{"formula": "WRh2Co", "sg": "Cmcm", "xc": "MACE-MPA-0 (machine-learned potential)", "bulk modulus [GPa]": 310}
{"formula": "BiInLi₂Br₆", "sg": "R-3, No. 148", "xc": "DFT (PBEsol)", "bulk modulus [GPa]": 15}
{"formula": "Rb₃TeO₃F₃", "sg": "R3, No. 146", "xc": "DFT (r2SCAN)", "bulk modulus [GPa]": 36}
{"formula": "ZnSrGe₂O₆", "sg": "R-3, No. 148", "xc": "MACE-MPA-0 (machine-learned potential)", "bulk modulus [GPa]": 106}
{"formula": "FeCo3", "sg": "P63/mmc", "xc": "DFT (PBEsol)", "bulk modulus [GPa]": 226}
{"formula": "B2 YMg", "xc": "BLYP", "bulk modulus [GPa]": 42, "experimental value": "bulk modulus = 42 GPa (Voigt average from measured stiffnesses)"}
{"formula": "LiRb₂NF₆", "sg": "Fm-3m, No. 225", "xc": "DFT (PBEsol)", "bulk modulus [GPa]": 49}
{"formula": "ZnLiAg₈La₁₀", "sg": "I4/mmm, No. 139", "xc": "SevenNet-0 (machine-learned potential)", "bulk modulus [GPa]": 47}
{"formula": "PdErAs", "sg": "F-43m, No. 216", "xc": "PET-OMat-S (machine-learned potential)", "bulk modulus [GPa]": 98}
{"formula": "TaTiW2Co8", "sg": "P3m1", "xc": "DFT (r2SCAN)", "bulk modulus [GPa]": 280}
{"formula": "RbGaAsH", "sg": "P63mc", "case": "on the lattice of RbAlAsH", "xc": "hybrid DFT (HSE06)", "bulk modulus [GPa]": 34}
{"formula": "GaHg₂CuSe₄", "sg": "Aem2, No. 39", "xc": "PET-OMat-S (machine-learned potential)", "bulk modulus [GPa]": 49}